Simulation summary

HSE run on Sn₆SiO₈ (space group F4̄3m), at p = 7.5 GPa (remark: without LO-TO splitting) finished: top zone-centre optical mode = 921 cm⁻¹